DFT results

Q: What does MS0 give for Bi₄HfNbSi₄Zr₂ (I4mm, no. 107) (remark: doubtful: it includes the strain energy of another functional's geometry)?
A: The energy of mixing from ZrNbSi2Bi2 and ZrHfSi2Bi2 in the P4mm structure is 1.758 meV/atom.